Computed values

1. Cu2SeS3 (space group R-3): derived from the RPA on formation and cohesion (on PBEsol's orbitals) RPA formation energy per S atom -0.28 eV